DFT results

Compound	Symmetry	Case	Functional	Remark	Result
ferroelectric LiTaO3	R3c	Ru on Ta's site	HSE06	a further charge may be stable	most positive stable charge 3 e; lowest stable defect charge state -3 e
zinc-blende AlAs	F4̄3m, cubic	substitutional C impurity at the Al site (C_Al), defects of charge -1 at 1 × 10²⁰ cm⁻³, no scattering by free electrons or holes	HSE06 (partly with r²SCAN force constants) + T-matrix and Boltzmann transport	the same calculation in r2SCAN missed its lab check on dopants that give free carriers; the defect's scattering is probably a little low; from a small supercell, whose images affect the defect strongly; the force constants are rough	phonon thermal conductivity k_ph at room temperature for a Casimir length of 20 nm 7.52 W m-1 K-1; phonon thermal conductivity k_ph at room temperature for a Casimir length of 100 nm 16.3 W m-1 K-1; phonon thermal conductivity k_ph at room temperature for a Casimir length of 1000 nm 28.6 W m-1 K-1
CHCHC adsorbed on Ir(211)	-	-	rev-vdW-DF2	this method missed its lab check	formation energy referenced to gas-phase CH₄ and H₂ 2.10 eV
Si-O bond-breaking step in wet etching of SiO₂ (modeled by the SiF₃-OSi(OH)F₂ cluster) by liquid water	-	in neat water with 3 additional explicit waters, associative route	B3LYP-D4/C-PCM	this method missed its lab check	free energy rise between the two structures that determine the ωB97M-V barrier (25 °C) 33.2 kJ mol⁻¹
F⁻ formation from gaseous CFBr by electron-induced ion-pair dissociation, leaving CBr⁺	-	-	ωB97M-V//ωB97X-D3(BJ)	not checked against measurements	thermodynamic threshold (T = 0 K) 10.42 eV
the aqueous oxidation of the Ge-Ge bond of Ge(GeH3)2F-GeH3 (a cluster model of germanium) by HO2⁻	-	3 further explicit waters, etchant at 1 mol/L, multistep oxidation	r²SCAN-D4/SMD//B3LYP-D4	this method missed its lab check; ωB97M-V's barriers for Ge and SiGe are far above those from measured etch rates	Gibbs energy of activation at 25 °C taken as the largest increase from the reactants or any preceding minimum 37.2 kJ mol⁻¹; log10 of the Eyring rate constant per bond (s⁻¹) at 25 °C and 1 M etchant 6.3
bare (100) face of TiN	-	reaction [C5H4N]* + Mo(PhEt)2 → [C5H4N]Mo(PhEt)* + PhEt (Mo(PhEt)2 = bis(ethylbenzene)molybdenum) at a full inhibitor layer of pyridine (bound by pyridine → C5H4N* + ½ H2; 4.5 per nm²), less one molecule per cell,, surface cell area 1.78 nm², p = 10 Pa	transition-state theory on r²SCAN+rVV10	not checked against measurements; a spectator ligand has slipped on or left its metal; a structure isn't fully relaxed; from a constrained structure, not a true saddle; with estimated vibrations	log10(r_net / s⁻¹) per site at 150 °C, competing reactions neglected -24.4; log10(r_net / s⁻¹) per site at 250 °C, competing reactions neglected -20.1; log10(r_net / s⁻¹) per site at 350 °C, competing reactions neglected -17.2
otherwise H-terminated Si(001)-(2×1)	-	reaction SiH3CH3(g) → SiH3* + CH3* (dissociative adsorption) at neighbouring atoms of two dimers in one row (bare Ge and bare Ge), 2.36 nm² simulation cell	r²SCAN+rVV10	-	d(Si–Ge) at the TS (bond formed) 2.81 Å; d(C–Ge) at the TS (bond formed) 2.36 Å; transition-state interatomic distance of the Si–C bond broken in the reaction 2.06 Å; minimum possible magnitude of the imaginary frequency at the saddle point 331 cm^-1
H interstitial near the m-HfO₂(001)/a-SiO₂ interface	-	5.6 Å beyond interface 2 into m-HfO₂, bonded neighbors 1 O at defect charge +1 and 3 Hf at defect charge -1	HISS	one site in one model; the H stays a proton, with its electrons on the stack's own atoms; its depth differs with its charge; the same calculation in HSE06 missed its lab check	effective U for charge state 0 -3.08 eV
Ag diffusion within the Σ5 symmetric tilt grain boundary with (210) boundary plane and [001] tilt axis in fcc Cu	-	-	PBEsol	the same calculation in r2SCAN missed its lab check	energy of the segregated solute minus that at its most stable site in bulk Cu -0.56 eV
lone manganese adatom on suspended monolayer 1H-WSe₂ with one W and three of its coordinating Se atoms missing, cut from the upper surface	-	-	RPBE on r²SCAN+rVV10 geometries	not checked against measurements; leaving the opening costs more	E_a for penetration of the sheet from above, from the landing site 0.12 eV; bottom-to-top penetration barrier (E_b) from the as-landed adsorbed state 0.04 eV
wurtzite AlN containing 8.33 at.% indium relative to total cations	-	(0001) film, -3% epitaxial strain, one Al₄₄In₄N₄₈ SQS supercell	PBEsol	not checked against measurements	piezoelectrically stiffened longitudinal sound velocity along the c axis 10.63 km s⁻¹